{"compound": "Pt2Si", "space_group": "I4/mmm", "system": "free-standing 0.45 nm diameter [100] nanowire, 4 atoms per repeat, as Pt2Si2", "method": "DFT (r2SCAN)", "fractional coordination loss 1 − ⟨Z⟩/Z_bulk of the ideal cut (neighbors within 2.97 Å) [%]": 50, "proportion of under-coordinated atoms in the unrelaxed, as-cut geometry [%]": 100}